First-principles data

compound & symmetry & functional & density of states within about 0.4 eV of the Fermi level [states/eV per atom] \\
\hline
TaSi2 & Pnma & DFT (r2SCAN) & 0.374 \\
MnP-type IrSi & Pnma & SG4 & 0.359 \\